DFT results

DFT-HSE06 run on yttrium boride (YB6) in Pm-3m, No. 221, antimony-on-yttrium substitution, 1/8 substitution finished: substitutional energy = 7.27 eV
r²SCAN-L run on Zr5TaAsN5 in P1, far pair (remark: doubtful: it includes the strain energy of another functional's geometry) finished: defect–defect interaction energy (negative if attractive) = -1.510 eV